Calculated properties

r²SCAN run on Al1 Co2 Sc6 (Immm, no. 71), (100) surface, non-spin-polarized finished: surface energy σ = 1.37 J/m²
r2SCAN, against HSE06's band edges run on orthorhombic Y2TiO5 (Pnma), interstitial P finished: donor level below the CBM = 1.82 eV, acceptor level above the VBM = 3.36 eV, depth of the defect's deepest level from the nearer band edge = 2.57 eV
r2SCAN+U+rVV10 run on As10 Br8 Mn7 O18 (P-1, no. 2) finished: volume per atom = 18.2 Å^3/atom
r²SCAN run on pyrochlore Hg2Ni2SF6 finished: volume per atom = 14.0 Å^3/atom
r²SCAN run on Al1 Ge6 Nd2 (C2/m, no. 12) finished: modulus of rigidity = 46 GPa, Young's modulus = 115 GPa
r2SCAN+rVV10 run on Ba5 I2 Tl2 (Cmce, no. 64) finished: modulus of rigidity = 11 GPa, Young's modulus = 27 GPa
r2SCAN+rVV10 run on half-Heusler MgAuSn, (211) surface finished: surface energy σ = 1.14 J/m²
r²SCAN run on Tb6AuSb5 (C2/m), elements: metals finished: lowest E_f (antisite pair) = -0.18 eV